## monoclinic cadmium rhodium germanide (Cd₂Rh₂Ge) (space group #12)
HSE12s results
electronic DOS in a window of about ±0.4 eV centered on the Fermi energy: 0.333 states/eV per atom

## Sb2SO6 (space group C2/c), -1.5% biaxial strain in the (010) plane
HSE06 results
calculated Eg^dir: 4.502 eV

## ferroelectric LN
MGGAC results
calculated bandgap energy: 4.16 eV
experiment: band gap 4.2 eV (trigonal, single crystal)

## tetragonal HfTaZnGa intermetallic (space group #119)
r2SCAN+SOC results
remark: doubtful: it includes the strain energy of another functional's geometry
ΔHf: -0.23 eV per atom

## orthorhombic barium cadmium fluoride (BaCdF₄) (space group #36)
vdW-DF3-opt2 results
calculated bandgap energy: 3.74 eV

## trigonal Ge₃S₄Se₂ (space group #156)
rSCAN results
remark: doubtful: it includes the strain energy of another functional's geometry
ΔHf: -0.21 eV per atom

## orthorhombic Na₂PdF₃Br (space group #38)
OFR2 results
volume per atom: 16.1 Å^3/atom

## hexagonal VTaCB (space group #187)
PBEsol results
remark: without LO-TO splitting
ω_max(Γ): 747 cm-1

## trigonal titanium tin platinum selenide (TiSnPt₃Se₁₀) (space group #156), at p = 1.5 GPa
HSE06+D3(BJ) results
electronic DOS in a window of about ±0.4 eV centered on the Fermi energy: 0.124 states/eV per atom

## rhombohedral Al₃B₂P₃As₂ (space group #160), (0001) in-plane biaxial strain of +0.75%
HSE06 results
calculated bandgap energy: 1.24 eV

## rhombohedral yttrium titanium phosphide (YTiP₂) (space group #166)
PBEsol results
single-crystal elastic constant C13: 84.08 GPa
single-crystal elastic constant C33: 185.5 GPa
single-crystal elastic constant C44: 98.80 GPa
orientationally averaged unscreened plasma frequency: 4.236 eV
bare in-plane plasma frequency ωp,ab: 4.046 eV
intraband plasma frequency ωp (E ∥ c): 4.592 eV

## rhombohedral Mg₂CdTeO₆ (space group #146)
PBEsol results
volume per atom: 11.5 Å^3/atom